- AsIn3P2 (Cc): G₀W₀@r2SCAN (with r2SCAN's spin-orbit coupling added) calculated least direct gap by G0W0 with spin-orbit coupling 0.99 eV, calculated excess of the least direct gap over the band gap by G0W0 with spin-orbit coupling 0.00 eV